DFT results

Pm-3m SrTiO3(110) on F-43m ZnS(110)
functional: r²SCAN+rVV10 with HSE06 band edges
ΔEv (film relative to the substrate): -1.91 eV
ΔEc (film relative to the substrate): -1.97 eV

BeGa2P4Sn [I-4]
functional: DFT-r2SCAN
crystal density: 4.04 g/cm3
formation energy ΔEcp relative to the most competing phases: 5 meV/atom
cohesive energy of the solid: 3.69 eV/atom